{"compound": "selenium-doped GaP (F-43m) with a dopant concentration of 3.9×10²⁰ atoms/cm³ (1.56% of the phosphorus replaced)", "system": "ordered doping, neutral -43m-symmetry centers, lattice parameters constrained to those of the undoped r2SCAN crystal", "method": "r²SCAN", "remark": "not checked against measurements", "mean bond distance between the selenium atom and its first neighbours [Å]": 2.527, "off-site displacement of the selenium atom [Å]": 0.00, "average nearest-neighbor distance of the replaced atom in the undoped crystal [Å]": 2.361}